First-principles data

fluorinated α-Al2O3(0001), with 10.2 F per nm², reaction Al(TMEDA)* + 3 F* → Al vacancy + AlF3(TMEDA)(g) (TMEDA = tetramethylethylenediamine) at a top Al atom (originally bonded to 3 F and 3 O), in a rebuilt form of the surface, 1.37 nm² cell by rev-vdW-DF2//r²SCAN+rVV10 (remark: not checked against measurements; the starting site has a lower form; the surface has many rebuilt forms, and lower ones may exist) -> desorption energy (E_des) of the etch product 4.19 eV
Si2H6* → 2 SiH3* on Si-precovered Ir(111) (7.8 Si/nm²), slab cell with a surface area of 1.03 nm² by harmonic transition-state theory on optB88-vdW//rev-vdW-DF2 (remark: the same calculation in rev-vdW-DF2 missed its lab check on clean surfaces' barriers) -> log10(k1/s⁻¹), forward step, T = 200 °C 2.1, log10(k1/s⁻¹), forward step, T = 300 °C 3.6, log10(k1/s⁻¹), forward step, T = 400 °C 4.7, log10 kb (s⁻¹ per site, unit coverages) at 300 °C -6.5, log10 γ at 300 °C, γ = reaction probability per gas-surface collision -7.7